Calculated properties

* clean TiN(100), reaction MoO2Cl2 → MoO2Cl* + Cl* at a full inhibitor layer of iodoethane (bound by EtI → C2H5* + I*; 1.7 per nm²), less one molecule per cell,, 10 Pa gas pressure, 1.78 nm² cell: transition-state theory on r2SCAN+rVV10 (remark: not checked against measurements; an unconfirmed saddle; its electronic state is in doubt; with estimated vibrations) Arrhenius E_a of the reaction from the adsorbed state at 400 °C 1.33 eV, log10 of the forward prefactor in s⁻¹ at 400 °C, with the adsorbed state as the initial state 13.2, decadic logarithm of the rate coefficient in s⁻¹ for reaction out of the adsorbed state at 400 °C 3.3, log10 of the back-reaction rate constant in s⁻¹ at 400 °C 10.2, log10 of forward reaction events per site per second at 400 °C, disregarding the reverse reaction 3.2
* amorphous WO3 with 4.1 OH per nm² (a model of tungsten's native oxide), carrying the product of Mo(PhEt)2 → Mo(PhEt)* + PhEt, reaction Mo(PhEt)* + H2 → Mo(H2)* + PhEt, 1.46 nm² cell, gas at 10 Pa: transition-state theory on r2SCAN+rVV10 (remark: not checked against measurements; a lower path may exist; from a constrained structure, not a true saddle; one patch of a glass that a learned potential made; the precursor's own reaction is doubtful; with estimated vibrations) Arrhenius E_a of the reaction from the adsorbed state at 250 °C 1.20 eV, log10 of the forward prefactor in s⁻¹ at 250 °C, with the adsorbed state as the initial state 12.1, decadic logarithm of the rate coefficient in s⁻¹ for reaction out of the adsorbed state at 250 °C 0.6, log10 of the fraction of impinging molecules that react at 250 °C -12.4
* clean W(110), reaction LaCp3 → C15H14La* + H* (by C-H scission; LaCp3 = tris(cyclopentadienyl)lanthanum) at a full inhibitor layer of butanethiol (bound by BuSH → C4H9S* + ½ H2; 6.1 per nm²), less one molecule per cell,, 10 Pa gas pressure, 1.48 nm² cell: transition-state theory on rev-vdW-DF2//r2SCAN+rVV10 (remark: not checked against measurements; from a constrained structure, not a true saddle; the inhibitors move aside, over an unknown barrier; the reference layer relaxed to a lower form; the top may be a constrained point on the way into the layer; with estimated vibrations) Arrhenius E_a of the reaction from the adsorbed state at 250 °C 4.08 eV, decadic logarithm of the rate coefficient in s⁻¹ for reaction out of the adsorbed state at 250 °C -28.2, log10 of the fraction of impinging molecules that react at 250 °C -40.2
* AlN(0001), with NH2 on three in four of the top Al atoms and NH3 on the rest, carrying the product of Mo(cht)(CO)3 → Mo(cht)(CO)2* + CO, reaction Mo(cht)(CO)2* + H2 → Mo(cht)(CO)2(H2) (which leaves the surface), 10 Pa gas pressure, 1.00 nm² cell: transition-state theory on HSE06-D3(BJ)//r2SCAN+rVV10 (remark: not checked against measurements; a higher saddle may lie on the way; an unconfirmed saddle; the polar slab has an unscreened field) Arrhenius E_a of the reaction from the adsorbed state at 250 °C 0.68 eV, decadic logarithm of the rate coefficient in s⁻¹ for reaction out of the adsorbed state at 250 °C 4.9, log10 of the fraction of impinging molecules that react at 250 °C -7.3
* bare Ru(0001), reaction Ru(acac)3 → C15H20O6Ru* + H* (by C-H scission; Ru(acac)3 = tris(acetylacetonato)ruthenium) at a full inhibitor layer of butanethiol (bound by BuSH → C4H9S* + ½ H2; 5.7 per nm²), 1.57 nm² cell, gas at 10 Pa: transition-state theory on optB88-vdW//r2SCAN+rVV10 (remark: not checked against measurements; a surface atom is drawn up, over an unknown barrier; from a constrained structure, not a true saddle; with estimated vibrations) Arrhenius E_a of the reaction from the adsorbed state at 250 °C 3.71 eV, decadic logarithm of the rate coefficient in s⁻¹ for reaction out of the adsorbed state at 250 °C -26.8, log10 of the fraction of impinging molecules that react at 250 °C -37.5
* bare C54-TiSi2(001), reaction [C2H5O]* + MoO2Cl2 → Cl* + [C2H5O]MoO2Cl at a full inhibitor layer of ethanol (bound by EtOH → C2H5O* + H*; 5.1 per nm²), 1.57 nm² cell, gas at 10 Pa: transition-state theory on r2SCAN+rVV10 (remark: not checked against measurements; from a constrained structure, not a true saddle; the slab has a lower form; the top may be a constrained point on the way into the layer; with estimated vibrations) Arrhenius E_a of the reaction from the adsorbed state at 400 °C 0.21 eV, log10 of the forward prefactor in s⁻¹ at 400 °C, with the adsorbed state as the initial state 10.4, decadic logarithm of the rate coefficient in s⁻¹ for reaction out of the adsorbed state at 400 °C 8.8, log10 of the fraction of impinging molecules that react at 400 °C -4.5
* clean Cu(111), reaction C4H3S* + H2 → thiophene + H* at a full inhibitor layer of thiophene (bound by thiophene → C4H3S* + ½ H2; 4.7 per nm²), 10 Pa gas pressure, 1.48 nm² cell: transition-state theory on rev-vdW-DF2//r2SCAN+rVV10 (remark: r2SCAN+rVV10 missed its lab check on layers' densities and losses) Arrhenius E_a of the reaction from the adsorbed state at 250 °C 1.04 eV, decadic logarithm of the rate coefficient in s⁻¹ for reaction out of the adsorbed state at 250 °C -0.2, log10 of the back-reaction rate constant in s⁻¹ at 250 °C -3.4, activation energy from the local Arrhenius slope for gaseous product desorption at 250 °C 0.51 eV, log10 k in s⁻¹ for the product desorption step at 250 °C 10.8, log10 of the fraction of impinging molecules that react at 250 °C -12.8
* methylated amorphous SiO2 as a model for SiOCH, with 2.8 Si–CH3 nm⁻² and 1.4 OH nm⁻², reaction OH* + PhPO3H2 → C6H6O3P* + H2O (PhPO3H2 = phenylphosphonic acid), 10 Pa gas pressure, 1.45 nm² cell: transition-state theory on ωB97M-V//r2SCAN+rVV10 (remark: r2SCAN+rVV10 missed its lab check on sticking probabilities; a higher saddle may lie on the way; one patch of a glass that a learned potential made; the slab may have a lower form) Arrhenius E_a of the reaction from the adsorbed state at 250 °C 0.99 eV, decadic logarithm of the rate coefficient in s⁻¹ for reaction out of the adsorbed state at 250 °C 2.8, log10 of the back-reaction rate constant in s⁻¹ at 250 °C 7.3, log10 of the fraction of impinging molecules that react at 250 °C -3.2
* model ruthenium native oxide, disordered RuO2 on Ru(0001), OH density 3.8 per nm², reaction C5H7O2* + H2 → Hacac + H* at a full inhibitor layer of acetylacetone (enol) (bound by Hacac + OH* → C5H7O2* + H2O; 2.5 per nm²), 10 Pa gas pressure, 1.57 nm² cell: transition-state theory on optB88-vdW//r2SCAN+rVV10 (remark: r2SCAN+rVV10 missed its lab check on layers' densities and losses; its electronic state is in doubt; may be too slow, as its settled product isn't used; one patch of a glass that a learned potential made) Arrhenius E_a of the reaction from the adsorbed state at 250 °C 1.34 eV, decadic logarithm of the rate coefficient in s⁻¹ for reaction out of the adsorbed state at 250 °C -0.4, log10 of the back-reaction rate constant in s⁻¹ at 250 °C 6.4, activation energy from the local Arrhenius slope for gaseous product desorption at 250 °C 1.45 eV, log10 k in s⁻¹ for the product desorption step at 250 °C 4.0, log10 of the fraction of impinging molecules that react at 250 °C -15.2
* amorphous MoO3 with 4.1 OH per nm² (a model of molybdenum's native oxide), carrying the product of O-H* + Mo(NMe2)4 → O-Mo(NMe2)3* + HNMe2, reaction Mo(NMe2)3* + H2 → MoH(NMe2)2* + HNMe2, 10 Pa gas pressure, 1.46 nm² cell: transition-state theory on r2SCAN+rVV10 (remark: not checked against measurements; a spin crossing wasn't calculated; includes a rearrangement of the surface; its electronic state is in doubt; one patch of a glass that a learned potential made; the precursor's own reaction is doubtful) Arrhenius E_a of the reaction from the adsorbed state at 250 °C 0.97 eV, log10 of the forward prefactor in s⁻¹ at 250 °C, with the adsorbed state as the initial state 12.3, decadic logarithm of the rate coefficient in s⁻¹ for reaction out of the adsorbed state at 250 °C 3.0
* clean Pt(111), reaction C5H4N* + H2 → pyridine + H* at a full inhibitor layer of pyridine (bound by pyridine → C5H4N* + ½ H2; 4.2 per nm²), 10 Pa gas pressure, 1.67 nm² cell: transition-state theory on r2SCAN+rVV10 (remark: this method missed its lab check on layers' densities and losses) Arrhenius E_a of the reaction from the adsorbed state at 250 °C 0.36 eV, log10 of the forward prefactor in s⁻¹ at 250 °C, with the adsorbed state as the initial state 10.9, decadic logarithm of the rate coefficient in s⁻¹ for reaction out of the adsorbed state at 250 °C 7.4, log10 of the back-reaction rate constant in s⁻¹ at 250 °C 6.9, activation energy from the local Arrhenius slope for gaseous product desorption at 250 °C 1.04 eV, log10 of the frequency factor for desorption of the gaseous product in s⁻¹ at 250 °C 17.2
* amorphous Si3N4 with surface densities of 4.3 NH2 and 4.3 NH per nm², reaction N-H* + Cu(dmap)2 → N-Cu(dmap)* + Hdmap (Cu(dmap)2 = bis(1-dimethylamino-2-propoxo)copper), 10 Pa gas pressure, 2.33 nm² cell: transition-state theory on rev-vdW-DF2//r2SCAN+rVV10 (remark: this method missed its lab check on sticking probabilities; its edge-sharing tetrahedra may be unusually reactive; one patch of a glass that a learned potential made; the slab has a lower form) Arrhenius E_a of the reaction from the adsorbed state at 250 °C 0.70 eV, decadic logarithm of the rate coefficient in s⁻¹ for reaction out of the adsorbed state at 250 °C 4.9, log10 of the back-reaction rate constant in s⁻¹ at 250 °C 11.0, log10 of the fraction of impinging molecules that react at 250 °C -3.5
* Si(110) at 1 ML H coverage (one H on every top-layer Si), reaction Si-H* + Hf(NEtMe)4 → Si-Hf(NEtMe)3* + HNEtMe (Hf(NEtMe)4 = tetrakis(ethylmethylamido)hafnium), 10 Pa gas pressure, 1.25 nm² cell: transition-state theory on ωB97M-V//r2SCAN+rVV10 (remark: r2SCAN+rVV10 missed its lab check on sticking probabilities; a higher saddle may lie on the way; crowded by its periodic images) Arrhenius E_a of the reaction from the adsorbed state at 250 °C 0.95 eV, decadic logarithm of the rate coefficient in s⁻¹ for reaction out of the adsorbed state at 250 °C 3.2
* a-HfO2 with a surface OH coverage of 6.7 per nm², reaction O-H* + Hf(OiPr)4 → O-Hf(OiPr)3* + iPrOH (Hf(OiPr)4 = tetraisopropoxohafnium), 10 Pa gas pressure, 2.39 nm² cell: transition-state theory on rev-vdW-DF2//r2SCAN+rVV10 (remark: this method missed its lab check on sticking probabilities; one patch of a glass that a learned potential made) Arrhenius E_a of the reaction from the adsorbed state at 250 °C 0.68 eV, decadic logarithm of the rate coefficient in s⁻¹ for reaction out of the adsorbed state at 250 °C 6.2, log10 of the back-reaction rate constant in s⁻¹ at 250 °C 13.0, log10 of the fraction of impinging molecules that react at 250 °C 0.0
* bare c-TaN(100) (distorted), reaction MoCl5 → MoCl4* + Cl* at a full inhibitor layer of pyridine (bound by pyridine → C5H4N* + ½ H2; 5.2 per nm²), less one molecule per cell,, 10 Pa gas pressure, 1.54 nm² cell: transition-state theory on rev-vdW-DF2//r2SCAN+rVV10 (remark: not checked against measurements; each molecule is taken to wait as the bound ion; from a constrained structure, not a true saddle; the adsorbed precursor is ionized, so this holds only at about one per cell; the ideal slab's distortion is peculiar to this cell; the top may be a constrained point on the way into the layer; with estimated vibrations) Arrhenius E_a of the reaction from the adsorbed state at 400 °C 0.30 eV, decadic logarithm of the rate coefficient in s⁻¹ for reaction out of the adsorbed state at 400 °C 9.9
* hydroxylated monoclinic ZrO2 (-111) surface with a bridging OH density of 4.5 nm⁻², reaction Ru(acac)2(CO)2 → Ru(acac)(CO)2* + acac* (Ru(acac)2(CO)2 = bis(acetylacetonato)dicarbonylruthenium), 10 Pa gas pressure, 1.33 nm² cell: transition-state theory on ωB97M-V//r2SCAN+rVV10 (remark: r2SCAN+rVV10 missed its lab check on sticking probabilities; a higher saddle may lie on the way; crowded by its periodic images; includes a rearrangement of the surface; the adsorbed molecule has a nearly broken bond) Arrhenius E_a of the reaction from the adsorbed state at 250 °C 1.35 eV, decadic logarithm of the rate coefficient in s⁻¹ for reaction out of the adsorbed state at 250 °C 1.0, log10 of forward reaction events per site per second at 250 °C, disregarding the reverse reaction 1.0
* amorphous Ta2O5 with 4.7 OH per square nanometre, following O-H* + MoOCl4 → O-MoOCl3* + HCl, reaction MoOCl3* + H2 → MoHOCl2* + HCl, 10 Pa gas pressure, 1.27 nm² cell: transition-state theory on HSE06-D3(BJ)//r2SCAN+rVV10 (remark: not checked against measurements; a lower path may exist; one patch of a glass that a learned potential made; the precursor's own reaction is doubtful; the slab has a lower form) Arrhenius E_a of the reaction from the adsorbed state at 250 °C 1.03 eV, decadic logarithm of the rate coefficient in s⁻¹ for reaction out of the adsorbed state at 250 °C 0.5, log10 of the back-reaction rate constant in s⁻¹ at 250 °C 7.0, log10 of the fraction of impinging molecules that react at 250 °C -12.3
* amorphous Al2O3 surface with 7.2 OH per nm², after dissociative adsorption Ru(chd)(CO)3 → Ru(chd)(CO)2* + CO, reaction Ru(chd)(CO)2* + H2 → Ru(chd)(CO)2(H2) (which leaves the surface), 10 Pa gas pressure, 1.11 nm² cell: transition-state theory on ωB97M-V//r2SCAN+rVV10 (remark: not checked against measurements; one patch of a glass that a learned potential made; the saddle may be that of another motion; the slab has a lower form) Arrhenius E_a of the reaction from the adsorbed state at 250 °C 0.75 eV, decadic logarithm of the rate coefficient in s⁻¹ for reaction out of the adsorbed state at 250 °C 5.2, log10 of the back-reaction rate constant in s⁻¹ at 250 °C 7.1, log10 of the fraction of impinging molecules that react at 250 °C -7.7
* a-InGaZnO4 with a surface OH coverage of 6.9 per nm², reaction MoOCl4 → MoOCl3* + Cl*, 10 Pa gas pressure, 1.16 nm² cell: transition-state theory on HSE06-D3(BJ)//r2SCAN+rVV10 (remark: r2SCAN+rVV10 missed its lab check on sticking probabilities; a higher saddle may lie on the way; includes a rearrangement of the surface; one patch of a glass that a learned potential made; other bonds change too; the adsorbed molecule has a nearly broken bond; the slab has a lower form) Arrhenius E_a of the reaction from the adsorbed state at 250 °C 0.43 eV, decadic logarithm of the rate coefficient in s⁻¹ for reaction out of the adsorbed state at 250 °C 7.7, log10 of forward reaction events per site per second at 250 °C, disregarding the reverse reaction 4.2
* Co native oxide surface model: wurtzite CoO(0001), 5.7 OH/nm², all bridging, reaction C6H11O* + H2O → C6H12O + OH* at a full inhibitor layer of 3-hexyne (bound by hexyne + H* → C6H11*; 2.8 per nm²), 10 Pa gas pressure, 1.40 nm² cell: transition-state theory on r2SCAN+rVV10 (remark: this method missed its lab check on layers' densities and losses; a higher saddle may lie on the way; includes a rearrangement of the surface; the top comes before the co-reactant splits) Arrhenius E_a of the reaction from the adsorbed state at 250 °C 1.27 eV, log10 of the forward prefactor in s⁻¹ at 250 °C, with the adsorbed state as the initial state 13.4, decadic logarithm of the rate coefficient in s⁻¹ for reaction out of the adsorbed state at 250 °C 1.1
* hydroxylated wurtzite ZnO(0001) (5.6 bridging OH/nm²), reaction MoCl5 → MoCl3* + Cl* + Cl* (in which further bonds part too), 10 Pa gas pressure, 1.08 nm² cell: transition-state theory on optB88-vdW//r2SCAN+rVV10 (remark: r2SCAN+rVV10 missed its lab check on sticking probabilities; a lower path may exist; includes a rearrangement of the surface; other bonds change too; the polar slab has an unscreened field) Arrhenius E_a of the reaction from the adsorbed state at 250 °C 0.56 eV, decadic logarithm of the rate coefficient in s⁻¹ for reaction out of the adsorbed state at 250 °C 7.8
* bare W-terminated WC(0001), reaction Hf(NMe2)4 → C8H23HfN4* + H* (by C-H scission; Hf(NMe2)4 = tetrakis(dimethylamido)hafnium) at a full inhibitor layer of (dimethylamino)trimethylsilane (bound by SiMe3(NMe2) → SiC4H12N* + CH3*; 1.1 per nm²), 10 Pa gas pressure, 0.88 nm² cell: transition-state theory on r2SCAN+rVV10 (remark: not checked against measurements; from a constrained structure, not a true saddle; with estimated vibrations) Arrhenius E_a of the reaction from the adsorbed state at 250 °C 0.48 eV, log10 of the forward prefactor in s⁻¹ at 250 °C, with the adsorbed state as the initial state 8.3, decadic logarithm of the rate coefficient in s⁻¹ for reaction out of the adsorbed state at 250 °C 3.7, log10 of the fraction of impinging molecules that react at 250 °C -6.7